Calculated properties

Compound  Space group  System  Functional  Result
CoSnO3 (cobalt metastannate)  R3c, No. 161  at 300 K  r2SCAN+U  lattice contribution to the thermal conductivity parallel to a 14 W m⁻¹ K⁻¹; κ_lat (b axis) 14 W m⁻¹ K⁻¹; phonon thermal conductivity parallel to c 15 W m⁻¹ K⁻¹
SiAsS3  C2/m  -  r2SCAN+rVV10  E_hull 97 meV per atom; atomisation energy per atom 3.84 eV atom⁻¹; mass per unit volume 2.97 g/cm³
monoclinic vanadium trioxide  -  -  PBEsol+U  high-frequency dielectric constant 8.70; vibrational part of the static dielectric constant 8.52; RI 2.95; birefringence Δn 0.478; electronic zero-frequency reflectivity R(0) 0.244; electronic contribution to the polarizability 8.62 Å³ per formula unit
AgNd3SiSe7  P6_3, No. 173  at 600 K  r2SCAN+rVV10  50% quantile of the κL-weighted phonon frequency distribution for a 100 nm grain size 42 cm^-1; 90% quantile of the κL-weighted phonon frequency distribution for a 100 nm grain size 89 cm^-1